We ran LDA (VWN) on Ta5CN4 (space group P-6m2, no. 187) and found that its density of states within about 0.4 eV of the Fermi energy is 0.306 states/eV per atom.
We ran PET-MAD-S 1.6+D3(BJ) (machine-learned potential) on a two-dimensional crystal of Zr3S5Te (space group P31m, no. 157) (3 monolayers) and found that its cleavage energy E_cl is 0.4 J m-2.
When Sc3Al5Ir4Co2Ni2 (space group Pm) is calculated with GGA-PBEsol, the magnetization M is 0.1 Bohr magnetons per atom.
We ran r2SCAN+SOC on the (0001) surface of PtCu3 (space group P63/mmc) (4.2 Å film) and found that its surface energy γ is 1.6 J m-2.
We ran r²SCAN on MgSc6Cu5 (space group Cmmm, no. 65) and found that its density of states within about 0.4 eV of the Fermi energy is 0.754 states/eV per atom.
We ran PET-OMat-S (machine-learned potential) on Pb2CdS2Se (space group I4/mmm, no. 139) and found that its incompressibility is 54 GPa.
When a (10-10)-oriented Rh2Pt7 surface (space group P-31m, no. 162) (thickness t = 8.2 Å) is calculated with GGA-PBEsol, the surface energy γ is 2.5 J m-2.
We ran LDA on a (10-10)-oriented film of NiGe (~10 Å thick, outermost Ni replaced by Ru) and found that its density of states within about 0.2 eV of the Fermi energy is 0.703 states/eV per atom.
When substitutional Ag on the In site in CuIn2Bi2 (space group C2/c, no. 15) (1 of 12 replaced) is calculated with MACE-MPA-0 (machine-learned potential), the substitutional energy is 0.1 eV.
We ran mBEEF on neutral antisite Ti on the Te sublattice (next to 3 Mn) in TiMnTe4 (space group P-3m1, no. 164) (24-atom simulation cell, with respect to the elemental phases) (remark: doubtful: it includes the strain energy of another functional's geometry) and found that its ΔE_f is 0.8 eV.
We ran HSE on substitutional Te on the Se site (site 1 of 6) in a sheet of WMo4S4Se6 (1 of 12 replaced) and found that its substitutional energy is 0.7 eV.
We ran r2SCAN+SOC on a neutral Sc self-interstitial in Sc6Sb2As3Te (space group C2/m, no. 12) (supercell size: 36 atoms) and found that its density of states within about 0.4 eV of the Fermi energy is 0.411 states/eV per atom.
We ran r²SCAN on a neutral Ta vacancy (next to 2 Al, 6 Ta and 6 W) in Ta6W5Al (space group C2/m, no. 12) (supercell size: 24 atoms) and found that its density of states within about 0.4 eV of the Fermi energy is 0.714 states/eV per atom.
We ran GGA-PBEsol on SrCa2Au3 (space group P4/mmm, no. 123) and found that its V/N is 24 Å³/atom.
When substitutional Bi on the Pt site (next to 6 Te) in Pt2Te3 (space group C2/m, no. 12) (1 of 12 replaced) is calculated with r²SCAN, the substitutional energy is 1.8 eV.
When a (101)-oriented Tl2SeI4 surface (space group I4/mmm, no. 139) (thickness t = 5.9 Å) is calculated with GGA-PBEsol, the surface energy γ is 0.1 J m-2.
Experiment gives bulk CdO (Fm-3m) an optical gap of 2.5 eV (direct). We ran HSE on the (101) surface of CdO (space group I4/mcm) (8.0 Å film) and found that its calculated band gap is 1.8 eV.
We ran HSE on the (10-10) surface of Zr2Ni4ZnAl (space group P-3m1) (10.5 Å film) and found that its calculated band gap is 0.0 eV.
We ran r²SCAN on a neutral Au vacancy in AuCu2SiS4 (space group I-42m, no. 121) (supercell size: 32 atoms) and found that its average nearest-neighbor outward relaxation at the defect site is -0.126 angstrom and its maximum host-atom displacement is 0.128 angstrom.
We ran HSE on a neutral Sb vacancy (site 1 of 2) in BaSb (space group P-62m, no. 189) (supercell size: 36 atoms, chemical potential limit: Ba-rich) (remark: doubtful: it includes the strain energy of another functional's geometry) and found that its ΔE_f is -0.6 eV.
When substitutional Ge on the Al site (3-fold site) in Ba3Al5 (space group P6_3/mmc, no. 194) (1 of 20 replaced) is calculated with MS-B86bl (remark: doubtful: it includes the strain energy of another functional's geometry), the substitutional energy is -0.8 eV.
When substitutional Co on the Ni site in NiRh2S4 (space group I4_1/amd, no. 141) (1 of 4 replaced) is calculated with r²SCAN, the density of states within about 0.4 eV of the Fermi energy is 0.593 states/eV per atom.
When a (10-10)-oriented Y3NiSn5 surface (space group P-62m, no. 189) (thickness t = 19.9 Å) is calculated with HSE, the calculated band gap is 0.0 eV.
We ran r2SCAN+SOC on substitutional In on the Sn site in Pb3SnSe2Te2 (space group P4mm, no. 99) (1 of 4 replaced) (remark: doubtful: it includes the strain energy of another functional's geometry) and found that its substitutional energy is 0.0 eV.
We ran HSE on a neutral Sr vacancy (18-fold site) in SrPt5Sb (space group P-1, no. 2) (42-atom simulation cell, with respect to the elemental phases) (remark: doubtful: it includes the strain energy of another functional's geometry) and found that its ΔE_f is 4.3 eV.
When the (010) surface of HfRuSi (space group Pnma) (8.1 Å film) is calculated with r²SCAN, the avg. NN distance r_NN is 2.511 angstrom, the slab thickness d between the centres of the outermost atoms is 6.370 angstrom and the min. internuclear distance is 2.401 angstrom.
We ran HISS on the (010) surface of PtSn2 (space group P21/c) (9.9 Å film) (remark: doubtful) and found that its density of states within about 0.2 eV of the Fermi energy is 0.375 states/eV per atom.
We ran HSE12s on a neutral H interstitial in MnPd14Ga (space group P4/mmm, no. 123) (supercell size: 32 atoms) and found that its density of states within about 0.4 eV of the Fermi energy is 0.418 states/eV per atom, its spin polarisation near the Fermi level is -44.10 %, its net spin magnetic moment per cell is 16.71 μ_B and its largest atomic spin magnetic moment is 4.537 μ_B.
We ran r2SCAN-L on 1T-TiTe2 (space group P-3m1, no. 164) and found that its density of states within about 0.4 eV of the Fermi energy is 0.513 states/eV per atom.
We ran PET-OMat-S (machine-learned potential) on a neutral He interstitial in Ca4PAsBr2 (space group P2/m, no. 10) (32-atom simulation cell, with respect to the elemental phases) and found that its ΔE_f is 0.3 eV.
We ran MS-B86bl on Cs3RbC4O4 (space group Amm2) and found that its V/N is 23 Å³/atom.
When a (001)-oriented MoNi2 surface (space group I4/mmm, no. 139) (thickness t = 10.7 Å) is calculated with r²SCAN, the avg. NN distance r_NN is 2.532 angstrom, the slab thickness d between the centres of the outermost atoms is 8.982 angstrom and the min. internuclear distance is 2.473 angstrom.